Formula	Symmetry	System	Method	Electron affinity (EA) [eV]
sodium copper trifluoride	#62	(100) face, 11.1 Å film	hybrid DFT (HSE06)	4.23